First-principles data

Crystal; Case; Method; Remark; Initial-state part of the Zr 3d5/2 shift (relative to Zr bonded to 3 N and 5 C in gaseous ZrCp(NMe2)3) [eV]
clean (100) surface of silicon with p(2×2) ordering of buckled dimers; Zr atom (bonded to 3 N and 5 C, and to Si of the surface) of intact adsorbed ZrCp(NMe2)3, surface coverage 0.85 nm⁻²; r2SCAN ΔSCF on r2SCAN+rVV10 geometries; "not checked against measurements; partly dissociated, with a bond stretched by over 18%; less sure for a transition metal in a compound"; 3.04